ordered In0.5Ga0.5S0.125Se0.875 (P1), V_Ga^{0} defect (site 1 of 4), cell size N_atoms = 32 | r²SCAN+rVV10 | theoretical largest energy gap near the Fermi level: 0.841 eV | theoretical E_LUMO − E_HOMO: 0.000 eV
Ca3AsP2 (P-62m), Ca_As^{0} defect, 36-atom host supercell, chemical potentials taken from the elemental phases | AM05 (remark: doubtful: it includes the strain energy of another functional's geometry) | energy of formation: 3.7 eV
SiO2 (P212121), Te_Si defect (site 1 of 2), 1 out of 8 | DD-r²SCANH | theoretical largest energy gap near the Fermi level: 7.858 eV | theoretical E_LUMO − E_HOMO: 7.858 eV [experiment: undoped SiO2 (phase not stated): band gap = 9.0 eV (300 K)]
CuGeAsSe (R3m) | r²SCAN | formation energy per atom: -0.2 eV atom⁻¹
Zr5S4 (I4/m) | AM05 (remark: doubtful: it includes the strain energy of another functional's geometry) | formation energy per atom: -1.4 eV atom⁻¹
Pd2Ag5 (C2/c) | r²SCAN | DOS within ~0.4 eV of E_F: 0.269 states/eV per atom
Sc2NbB6 (P6/mmm), Nb_Sc^{0} defect, cell size N_atoms = 27 | MN15-L | DOS within ~0.4 eV of E_F: 0.109 states/eV per atom
Mg12PtIn3 (P4/mmm), Hg_In defect (site 2 of 2), 1 out of 6 | GGA-PBEsol | substitution energy: -0.3 eV